First-principles data

amorphous InGaZnO₄ with 6.9 OH groups/nm², Si atom (in Cl5Si2; bonded to 2 Cl and Si, and to O of the surface) of the adsorbed product of the step O-H* + Si2Cl6 → O-Si(SiCl3)Cl2* + HCl (SiCl3 = trichlorosilyl), surface coverage 0.86 nm⁻² by PBEsol ΔSCF on r²SCAN+rVV10 geometries (remark: its lab check passed, but had no case like this; one small patch, and a learned potential made the glass; the surface is metastable, as it has a lower form; the product may have lower forms) -> Si 2p3/2 binding energy (referenced to the vacuum level of the adsorbate-free surface, calibrated to one measured line) 107.20 eV
the gas-phase dissociative electron attachment e⁻ + Ga(NHMe) → Ga⁻ + NHMe by r²SCAN-D4//ωB97X-D3(BJ) (remark: not checked against measurements; an atom's spin-orbit lowering may be too small) -> thermochemical onset at 0 K 2.79 eV
gaseous AlMeBr2, name: dibromo(methyl)aluminium by binary-encounter-Bethe (BEB) theory on Hartree-Fock orbitals with an ωB97M-V threshold (remark: not checked against measurements) -> total EI cross section (100 eV) 12.5 Å², total EI cross section (200 eV) 9.41 Å², total EI cross section (500 eV) 5.28 Å², total EI cross section (1000 eV) 3.14 Å²
amorphous SiO₂ with 4.1 OH groups/nm², C atom (in C4H11O3Si; bonded to 2 H, O and C; one of 2 alike) of the adsorbed product of the step O-Si(OEt)3* + H2O → O-Si(OH)(OEt)2* + EtOH (earlier: Si(OEt)4 binds at O-H and loses OEt as EtOH), surface coverage 0.69 nm⁻² by PBEsol ΔSCF on r²SCAN+rVV10 geometries (remark: its lab check passed, but had no case like this; one small patch, and a learned potential made the glass; the surface is metastable, as it has a lower form; the product may have lower forms) -> C 1s binding energy (referenced to the vacuum level of the adsorbate-free surface, calibrated to one measured line) 292.09 eV
F at the coincidence interface of Mo(110) with Ta-terminated WC-type TaN(0001), one solute atom per 1.05 nm², matched at 15:14 surface cells, rotated by 0.4°, TaN strained by 1.4% and -0.7% by PBEsol (remark: not checked against measurements; an idealized interface, with no sites tried inside the TaN) -> energy change on moving the solute from a substitutional site in bulk Mo to the most stable segregation site -1.62 eV
reaction Rh(acac)(CO)2* → Rh(CO)2* + acac* on Rh(111) precovered with 10.2 Si per nm², 1.57 nm² cell, acac: acetylacetonate by harmonic transition-state theory on rev-vdW-DF2 (remark: this method missed its lab check on clean surfaces' barriers; may be too fast, as any rise to the separated fragments isn't counted) -> decadic logarithm of the forward rate coefficient in s⁻¹ at 200 °C 10.6, decadic logarithm of the forward rate coefficient in s⁻¹ at 300 °C 11.1, decadic logarithm of the forward rate coefficient in s⁻¹ at 400 °C 11.5, base-10 logarithm of the reactive sticking coefficient at 300 °C 0.0
SrZrO₃ perovskite, coherent (110) layer, biaxial misfit strain um = -2%, Pnma phase by PBEsol (remark: not checked against measurements) -> strain energy relative to the unstrained cell 39.0 meV per formula unit, mean in-plane stress σ∥ (tension positive) -5.4 GPa
amorphous WO₃ with 4.1 OH/nm² (model of the native oxide on W), reaction O-H* + MoO2(acac)2 → O-MoO(OH)(acac)2* (MoO2(acac)2 = bis(acetylacetonato)dioxomolybdenum), cell footprint 1.46 nm², gas pressure set to 10 Pa by transition-state theory on HSE06-D3(BJ)//r²SCAN+rVV10 (remark: r2SCAN+rVV10 missed its lab check on sticking probabilities; a lower path may exist; one patch of a glass that a learned potential made; the product can fall back, so it assumes a further step that takes 1 s; with estimated vibrations) -> log10(net TOF / s⁻¹) at 150 °C, without competing reactions -10.8, log10(net TOF / s⁻¹) at 250 °C, without competing reactions -11.1, log10(net TOF / s⁻¹) at 350 °C, without competing reactions -12.1, log10(net TOF / s⁻¹) at 450 °C, without competing reactions -12.9
the aqueous equilibrium [Cu(CH2N5)(H2O)] + CH2N5⁻ ⇌ [Cu(CH2N5)2]⁻ + H2O, ligand, in any protonation state: 5-aminotetrazolate by r²SCAN-D4/SMD//B3LYP-D4 with no outer waters (remark: the same calculation in ωB97M-V/SMD missed its lab check; the method's mean absolute error on like measurements is 8.8 log units) -> log10 of the complex formation constant at 25 °C 9.5
Hf substitutional at the W site of freestanding single-layer 2H-WSe₂ by r²SCAN+rVV10 (remark: such values missed their lab check) -> transition level ε(-/2-) measured from the VBM 1.44 eV, transition level ε(-/2-) measured down from the CBM 0.26 eV, (-1/-2) charge transition level relative to the vacuum level -3.90 eV
wurtzite AlN in P63mc, Fe on Al's site, charge -1, 4 unpaired electrons, no free-carrier scattering, averaged over directions by HSE06 (partly with r²SCAN force constants) + T-matrix and Boltzmann transport (remark: the same calculation in r2SCAN missed its lab check on dopants that give free carriers; the defect's scattering is probably a little low; leaves out scattering by the defect's spin or reorientation) -> concentration of defects at which the phonon thermal conductivity at 300 K falls by 10% 4.2e+18 cm⁻³, concentration of defects at which the phonon thermal conductivity at 300 K falls by 50% 6.3e+19 cm⁻³
the gas-phase ion-pair formation e⁻ + C2HF3 → C2F3⁺ + H⁻ + e⁻, parent molecule: trifluoroethylene by B2GP-PLYP-D3(BJ)//ωB97X-D3(BJ) (remark: not checked against measurements; a ground state's spin is unsure) -> thermochemical onset at 0 K 14.40 eV